Formula & Case & Functional & Remark & Difference in vacuum energy level, positively poled face minus negatively poled face [eV] \\
\hline
unsupported (101) nanosheet comprising 8 cationic layers of orthorhombic Pca21-HfO$_{2}$ & polar c axis, 1×2 supercell, 1 OH⁻ adsorbed on the positive surface and as many H⁺ on the negative surface per 73 Å² cell & r2SCAN on r2SCAN+rVV10 geometries & not checked against measurements; sensitive to the arrangement of H & -0.93 \\
unsupported (111) nanosheet comprising 5 cationic layers of orthorhombic Pca21-Hf$_{0.5}$Zr$_{0.5}$O$_{2}$ & polar c axis, layer-by-layer Hf/Zr ordering, 1 adsorbed HF per face per 45 Å² surface unit cell & PBEsol on r2SCAN+rVV10 geometries & not checked against measurements; sensitive to the arrangement of H & -1.36 \\
unsupported (001) nanosheet comprising 6 cationic layers of orthorhombic Pca21-ZrO$_{2}$ & biaxially strained by -3%, positive and negative faces capped with OH⁻ and H⁺ respectively, 1 of each per 25 Å² cell, polar axis [001] & r2SCAN on r2SCAN+rVV10 geometries & not checked against measurements; sensitive to the arrangement of H & -0.77 \\